ferroelectric LiNbO3 [R3c], (11-20) surface, 10.3 Å film
functional: GGA-PBEsol
avg. NN distance r_NN: 1.878 angstrom
slab thickness between the outermost nuclei: 9.624 angstrom
shortest interatomic distance: 1.767 angstrom